Computed values

Within r²SCAN+rVV10 with HSE06 band edges, Fm-3m Cu(110) on P63/mmc MnTe(10-12) (remark: this method failed a lab check: a barrier's change between two metals on one substrate) is found to have a ΦBn of 0.588 eV and a ΦBp of 0.477 eV.
a cubic C (111)/cubic AlSb (111)B stack, fit 2 was studied in r²SCAN+rVV10, where its closest atomic contact across the interface equals 2.05 angstrom.